DFT results

DFT (PBE) gives Ge$_4$N$_4$SO (Cm) an average Ge-site bond length (first coordination sphere) of 1.847 Å.

DFT (PBEsol) predicts that Al$_8$C$_3$Ge$_3$ (C2/m) has an average Ge-site bond length (first coordination sphere) of 2.524 Å.

DFT (PBEsol) predicts that MnNbGe$_2$ (P2$_1$) has an average Ge-site bond length (first coordination sphere) of 2.808 Å.

DFT (PBEsol) predicts that PdNiGe$_2$ (P2$_1$/m) has an average Ge-site bond length (first coordination sphere) of 2.529 Å.

DFT (PBEsol) gives ZnGeN$_2$ (P3m1) (remark: doubtful) an average Ge-site bond length (first coordination sphere) of 1.796 Å.